When neutral bismuth on the manganese site (BiMn) (next to 4 Cl and 2 S) in monoclinic MnBiS<sub>2</sub>Cl [C2/m] (pure-element reservoirs, 30-atom supercell) is calculated with GGA-PBEsol, the E<sub>f</sub> is 1.38 eV.